Calculated properties

reaction MoCp(CO)2(NO)* + O* → Mo(cyclo[CCHCHCHCH])(CO)2(NO)* + OH* on Mo(321) precovered with 10.8 O per nm², 1.67 nm² cell
functional: rev-vdW-DF2
remark: this method missed its lab check on clean surfaces' barriers; the clean surface's cell may differ in width
coverage-induced shift of the transition-state energy from its clean-surface value, both relative to the gas phase: 4.56 eV

CH3CH(CH3)OH* dissociating to CH3CH(CH3)O* + H* on Rh(111) at 2.5 Me-amd/nm², 1.57 nm² cell, Me-amd: N,N'-dimethylacetamidinate
functional: optB88-vdW//rev-vdW-DF2
remark: the same calculation in rev-vdW-DF2 missed its lab check on clean surfaces' barriers; it binds differently on the clean surface; the clean surface's cell may differ in width
coverage-induced shift of the transition-state energy from its clean-surface value, both relative to the gas phase: -0.20 eV

reaction Ir(EtCp)(chd)* + O* → Ir(cyclo[C(CHCH3)CHCHCHCH])(chd)* + OH* on Ir(211) precovered with 7.7 O per nm², 1.82 nm² cell, chd: 1,3-cyclohexadiene
functional: RPBE//rev-vdW-DF2
remark: the clean surface's cell may differ in width
coverage-induced shift of the transition-state energy from its clean-surface value, both relative to the gas phase: 4.87 eV

Cl transfer to the surface (WCl5* → WCl4* + Cl*) on the Si-terminated (112) slab of tetragonal WSi2 with a preadsorbed I layer of 5.6 atoms nm⁻², 1.24 nm² cell
functional: rev-vdW-DF2
remark: this method missed its lab check on clean surfaces' barriers; the layer has a lower arrangement that the search missed; the surface itself rearranges; the layer rearranges into a higher form than its reference, and a lower one may exist; may include a further rebuilding of the surface; it binds differently on the clean surface
coverage-induced shift of the transition-state energy from its clean-surface value, both relative to the gas phase: 2.50 eV

Si2Cl6* dissociation to 2 SiCl3* on NbSi2(10-12) (Si-terminated) with a preadsorbed N(CH3)2 coverage of 3.3 nm⁻², 1.53 nm² cell
functional: rev-vdW-DF2
remark: this method missed its lab check on clean surfaces' barriers; the surface itself rearranges; the layer rearranges into a higher form than its reference, and a lower one may exist; the search may have missed a lower arrangement of the layer; a lower path, on which other bonds change too, may exist; the clean surface's value is doubtful; only an estimate, as no saddle converged; it binds differently on the clean surface
coverage-induced shift of the transition-state energy from its clean-surface value, both relative to the gas phase: 1.53 eV

reaction Ni(dmap)2* → Ni(CH3N(CH3)CHCH(CH3)O)(dmap)* + H* on Ni/Si-terminated NiSi(111) precovered with 2.6 H per nm², 1.54 nm² cell, dmap: 1-dimethylamino-2-propoxide
functional: RPBE//rev-vdW-DF2
remark: the clean surface was searched harder than the layer; further bonds break past the saddle
coverage-induced shift of the transition-state energy from its clean-surface value, both relative to the gas phase: 0.57 eV

ethyl-to-ethylidene step CpRu(CO)2Et* → CpRu(CO)2(CHCH3)* + H* on Ru(10-15) with a precoverage of 8.9 CO per square nanometre, 1.69 nm² cell
functional: rev-vdW-DF2
remark: this method missed its lab check on clean surfaces' barriers; it binds differently on the clean surface
coverage-induced shift of the transition-state energy from its clean-surface value, both relative to the gas phase: 0.56 eV

SiH3N(CH3)2* → N(CH3)2* + SiH3* step on a mixed Co/Si-terminated CoSi(100) slab carrying 3.4 co-adsorbed CO per nm², 1.17 nm² cell
functional: r2SCAN+rVV10//rev-vdW-DF2
remark: the same calculation in rev-vdW-DF2 missed its lab check on clean surfaces' barriers; the energy of spin polarization is rev-vdW-DF2's; only an estimate, as no saddle converged; the slab's lower magnetic state isn't used; the clean surface's value is doubtful
coverage-induced shift of the transition-state energy from its clean-surface value, both relative to the gas phase: -0.02 eV

reaction CoCp(CO)2* → CoCp(CO)* + CO* on Si-terminated CoSi2(111) precovered with 8.1 Cl per nm², 1.49 nm² cell
functional: optB88-vdW//rev-vdW-DF2
remark: the same calculation in rev-vdW-DF2 missed its lab check on clean surfaces' barriers; the surface itself rearranges; it binds differently on the clean surface
coverage-induced shift of the transition-state energy from its clean-surface value, both relative to the gas phase: 1.25 eV

reaction Ni(iPr-amd)2* → Ni(CH3CH(CH2)NC(CH3)NCH(CH3)CH3)(iPr-amd)* + H* on Al/Ni-terminated NiAl(110) precovered with 8.5 H per nm², 1.64 nm² cell, iPr-amd: N,N'-diisopropylacetamidinate
functional: RPBE//rev-vdW-DF2
remark: the barrier may be too low, as DFT didn't follow the whole path; the clean surface was searched harder than the layer
coverage-induced shift of the transition-state energy from its clean-surface value, both relative to the gas phase: 0.84 eV

the reaction Pt(CH3)2(CO)2* → Pt(CH3)2(CO)* + CO* on Si-terminated PtSi(011) (axes b < a < c) precovered with 17.7 Pt per nm², 1.58 nm² cell
functional: optB88-vdW//rev-vdW-DF2
remark: the same calculation in rev-vdW-DF2 missed its lab check on clean surfaces' barriers; the clean surface's value is doubtful
coverage-induced shift of the transition-state energy from its clean-surface value, both relative to the gas phase: -1.55 eV

decomposition of Mo(C6H6)2* to Mo(C6H6)* + C6H6* on t-MoSi2(112) with Si termination and a precoverage of 19.4 Mo/nm², 1.65 nm² cell
functional: r2SCAN+rVV10//rev-vdW-DF2
remark: the same calculation in rev-vdW-DF2 missed its lab check on clean surfaces' barriers; the barrier may be far too high, as the path may not begin at the reactant's lowest pose; the surface itself rearranges; the clean surface's value is doubtful; only an estimate, as no saddle converged; it binds differently on the clean surface
coverage-induced shift of the transition-state energy from its clean-surface value, both relative to the gas phase: -6.31 eV

I loss from adsorbed AlI3 to give AlI2* and I* on the Al/Sc termination of Al3Sc(111) after preadsorption of 8.6 Cl atoms nm⁻², 1.16 nm² cell
functional: rev-vdW-DF2
remark: this method missed its lab check on clean surfaces' barriers; the saddle has no imaginary mode on a rigid slab; it binds differently on the clean surface
coverage-induced shift of the transition-state energy from its clean-surface value, both relative to the gas phase: 2.52 eV

the reaction SiH3CH3* → SiH2CH3* + H* on Si-terminated Mo3Si(110) precovered with 7.4 CH3 per nm², 1.35 nm² cell
functional: RPBE//rev-vdW-DF2
remark: the layer has a lower arrangement that the search missed; the layer rearranges into a higher form than its reference, and a lower one may exist
coverage-induced shift of the transition-state energy from its clean-surface value, both relative to the gas phase: 1.75 eV

AlH(CH3)2* → AlH(CH3)* + CH3* step on a mixed Al/Rh-terminated RhAl(110) slab carrying 3.0 co-adsorbed PF3 per nm², 1.01 nm² cell
functional: r2SCAN+rVV10//rev-vdW-DF2
remark: the same calculation in rev-vdW-DF2 missed its lab check on clean surfaces' barriers; the layer rearranges into a higher form than its reference, and a lower one may exist; the clean surface's value is doubtful
coverage-induced shift of the transition-state energy from its clean-surface value, both relative to the gas phase: 0.21 eV

scission of SiH3N(CH3)2* into N(CH3)2* and SiH3* on Si-terminated TiSi2 (111) in the C54 structure, precovered with 17.6 Ti atoms per nm², 1.36 nm² cell
functional: optB88-vdW//rev-vdW-DF2
remark: the same calculation in rev-vdW-DF2 missed its lab check on clean surfaces' barriers; the program warned about an electronic state; the clean surface's value is doubtful
coverage-induced shift of the transition-state energy from its clean-surface value, both relative to the gas phase: -1.83 eV

reaction Al(CH3)2Cl* → Al(CH3)Cl* + CH3* on Al-terminated θ-CuAl2(001) precovered with 1.1 iPr-amd per nm², 1.83 nm² cell, iPr-amd: N,N'-diisopropylacetamidinate
functional: r2SCAN+rVV10//rev-vdW-DF2
remark: the same calculation in rev-vdW-DF2 missed its lab check on clean surfaces' barriers; the clean surface's cell may differ in width
coverage-induced shift of the transition-state energy from its clean-surface value, both relative to the gas phase: 0.08 eV

reaction Si3H8* → SiH3SiHSiH3* + H* on Si-terminated MnP-type RhSi(011) (axes b < a < c) precovered with 4.4 PF3 per nm², 1.58 nm² cell
functional: optB88-vdW//rev-vdW-DF2
remark: the same calculation in rev-vdW-DF2 missed its lab check on clean surfaces' barriers; the clean surface was searched harder than the layer; it binds differently on the clean surface
coverage-induced shift of the transition-state energy from its clean-surface value, both relative to the gas phase: 0.33 eV

the reaction NiCp(NO)* → Ni(cyclo[CCHCHCHCH])(NO)* + H* on Si-terminated NiSi2(111) precovered with 5.2 CH3 per nm², 1.15 nm² cell
functional: r2SCAN+rVV10//rev-vdW-DF2
remark: the same calculation in rev-vdW-DF2 missed its lab check on clean surfaces' barriers; it binds differently on the clean surface
coverage-induced shift of the transition-state energy from its clean-surface value, both relative to the gas phase: 0.76 eV

splitting of SiH3CH3* into CH3* and SiH3* on the silicon-terminated (10-12) face of TaSi2 already carrying 17.7 adsorbed tantalum atoms per square nanometer, 1.53 nm² cell
functional: optB88-vdW//rev-vdW-DF2
remark: the same calculation in rev-vdW-DF2 missed its lab check on clean surfaces' barriers; the layer has a lower arrangement that the search missed; the barrier may be too high, as the path starts above the reactants' lowest state; the clean surface's value is doubtful
coverage-induced shift of the transition-state energy from its clean-surface value, both relative to the gas phase: -2.52 eV

reaction Ir(cyclo[CCHCHCHCH])* → Ir* + cyclo[CCHCHCHCH]* on Si-terminated IrSi(011) (axes b < a < c) precovered with 15.3 Si per nm², 1.57 nm² cell
functional: RPBE//rev-vdW-DF2
remark: the saddle has no imaginary mode on a rigid slab; the layer is metastable
coverage-induced shift of the transition-state energy from its clean-surface value, both relative to the gas phase: -1.65 eV